Cu<sub>8</sub>SbAs<sub>3</sub> (space group #38) ((010) plane strained biaxially by +1%, remaining dimensions unchanged) was studied in PBE, where its calculated energy gap equals 0.0 eV. Nb<sub>2</sub>TaNa<sub>3</sub>O<sub>9</sub> (space group #164) ((0001) plane strained biaxially by +3%, remaining dimensions unchanged) was studied in HSE06@PBE, where its calculated energy gap equals 3.5 eV. Within PBEsol+D3(BJ), orthorhombic CuSe is found to have a calculated energy gap of 0.0 eV. theta-Ga<sub>2</sub>Cu ([110] axis strained uniaxially by +0.5%) was studied in LDA, where its calculated energy gap equals 0.0 eV. K3TaNb2O9 (space group Cm) (+2% biaxial strain in the (100) plane, other dimensions held) was studied in HSE06@PBE, where its calculated energy gap equals 4.0 eV. Within r²SCAN, a sheet of GaTe (+1.5% biaxial strain in its plane) is found to have a calculated energy gap of 1.7 eV. ZnLa4HgSe8 (space group I-4) was studied in r2SCAN0, where its calculated energy gap equals 3.1 eV. Within HSEsol, SnSi<sub>2</sub> (space group #156) is found to have a calculated energy gap of 0.7 eV.